Simulation summary

LAK on r²SCAN geometries predicts that Zn₂SnO₄ (P₄₁₂₂) containing 7.7×10²⁰ cm⁻³ substitutional W on Zn sites (3.12% site fraction) (ordered array of neutral impurities, 6 nearest-neighbor O, pure host's r2SCAN lattice, local symmetry 2, spin-orbit coupling neglected) (remark: not checked against measurements) has a W d-band center (majority spin, in the conduction band) relative to the valence band maximum of 2.45 eV, an E_min(W d, majority spin, CB) − E_VBM of 2.17 eV, a top of the majority-spin W d level in the conduction band above the valence band edge of 2.60 eV, an occupation of the majority-spin W d level in the conduction band of 100 % and a percentage of the majority-spin W d level in the conduction band residing on W of 78 %.